First-principles data

Pd2Au2AgCu2 [C2/m], (001) surface, 17.7 Å film
functional: LDA
work function: 5.20 eV

Ru3Sn7 [Im-3m], Cu substituting for Sn (7-fold site), 1 in 28
functional: TM
remark: doubtful: it includes the strain energy of another functional's geometry
substitution energy: 2.22 eV

HfZrCSb(11-20) [No. 164], 5.1 Å thick film
functional: HSE12s
work function: 3.90 eV

Sc2IrAg(110) [No. 225], 9.3 Å thick film
functional: r²SCAN
density of states within about 0.2 eV of the Fermi level: 0.645 states/eV per atom

ordered Si0.5Ge0.25Sn0.25 [No. 25], V_Sn^0 defect (next to 2 Ge and 2 Sn), 32 atoms/cell
functional: r²SCAN
density of states within about 0.4 eV of the Fermi level: 0.162 states/eV per atom

Nb2Ru2CN [No. 74]
functional: PET-OMat-S (machine-learned potential)
volume: 12.4 Å³ per atom

TiNiSi4 [No. 12], B_i^0 defect, 36 atoms/cell
functional: PBEsol
density of states within about 0.4 eV of the Fermi level: 0.336 states/eV per atom

Hf2Si [No. 140]
functional: r2SCAN-L
density of states within about 0.2 eV of the Fermi level: 0.370 states/eV per atom

c-BP
functional: r²SCAN
median energy of the optical transitions: 6.417 eV

ScAlGe(100) [No. 12], 12.3 Å thick film
functional: r²SCAN
surface energy: 1.04 J/m²

CaNi3Si2 [No. 191], Zn_Si defect, 1 out of 12
functional: PBEsol
density of states within about 0.4 eV of the Fermi level: 0.543 states/eV per atom

Zr3IrRhAuZn3 [No. 143], Al_Zn defect, 1 out of 9
functional: PBEsol
density of states within about 0.4 eV of the Fermi level: 0.584 states/eV per atom

Ti2WAl [No. 225], Zr_Ti defect, 1 out of 16
functional: r²SCAN
substitution energy: 0.53 eV

ordered Rb0.5Na0.5HgBr3 [No. 148]
functional: PET-OMat-S (machine-learned potential)
energy of formation: -1.06 eV per atom

NbSi [No. 198], H_i^0 defect, silicon-rich, 32 atoms/cell
functional: TM
remark: doubtful: it includes the strain energy of another functional's geometry
defect formation energy: -0.39 eV

MgSc3Fe2(101) [No. 123], 11.9 Å thick film
functional: PBEsol
work function: 3.47 eV